Computed values

Calculations on a cubic ZnS(110)/orthorhombic BiGaO$_{3}$(001) stack, fit 2 with r2SCAN+rVV10 with HSE06 band edges yield a ΔE$_{v}$ (film relative to the substrate) of 0.799 eV and a ΔE$_{c}$ (film relative to the substrate) of 1.26 eV.
Calculations on a tetragonal ZrO$_{2}$(100)/cubic GaN(110) stack with r2SCAN+rVV10 with HSE06 band edges yield a ΔE$_{v}$ (film relative to the substrate) of -1.37 eV and a ΔE$_{c}$ (film relative to the substrate) of 1.32 eV. Measurements on the interface of GaN with ZrO2 find a valence band offset of 1 eV (GaN's edge is the higher, film, ZrO2 by atomic layer deposition, XPS) and a conduction band offset of 1.2 eV (ZrO2's edge is the higher, film, ZrO2 by atomic layer deposition, XPS).